Computed values

Compound	Symmetry	Theory	Calculated bandgap energy [eV]
Ti2TaC2	R-3m	DFT (r2SCAN)	0.00